With r2SCAN + one-dimensional multiphonon theory with HSE06 coupling, we obtain for Fe on Ga's site next to Zn on Ga's site in wurtzite GaN (space group P63mc) (net spin 4 μB at charge 0 and 5 μB at charge -1, in a metastable form at charge 0) (remark: from an extrapolated curve; near or past the s-wave limit, so it only shows fast capture; such values missed their lab check badly, and real capture can be far faster) a σ<sub>p</sub> (direct multiphonon, 300 K, q = -1) of 3.8e-14 cm².
With harmonic transition-state theory on r2SCAN+rVV10//rev-vdW-DF2, we obtain for the reaction Hf(NH2)Cl* → Hf(HCl)(NH)* on Hf/N-terminated HfN(100) (remark: the same calculation in rev-vdW-DF2 missed its lab check on barriers) a log10(k<sub>f</sub>/s⁻¹) at 200 °C of -24.5, a log10(k<sub>f</sub>/s⁻¹) at 300 °C of -17.6, a log10(k<sub>f</sub>/s⁻¹) at 400 °C of -12.8 and a log₁₀ of the backward rate constant k<sub>b</sub> (s⁻¹) at 300 °C of 11.4.
With DFT-PBEsol, we obtain for the band of the C-H stretch of CH3 bonded to N (mixed with the antisymmetric C-H stretch of CH3 bonded to N; the 2nd highest in wavenumber of 3 such; 5 modes per cell) at the reacting site after the step O-H* + Hf(NMe2)4 → O-Hf(NMe2)3* + HNMe2 on hydroxylated MgO(111), with 13.1 bridging OH per nm² (0.9 nm² cell) (remark: the product may have lower forms) a bond length averaged over the stretching bonds of 1.114 Å.
With DFT-PBEsol, we obtain for the band of the antisymmetric N-C stretch of CH3 bonded to N (mixed with the bend of OH bonded to two Al; rock of CH3 bonded to N; one mode per cell) at the reacting site before the step O-H* + O-SiMe2(NMe2)* → (O)2SiMe2* + HNMe2 (earlier: SiMe2(NMe2)2 binds at O-H and loses NMe2 as HNMe2) on hydroxylated α-Al2O3(0001), with 15.3 bridging OH per nm² (1.4 nm² cell) (remark: not checked against measurements) an infrared intensity per cell for polarization perpendicular to the surface of 1.0 km/mol.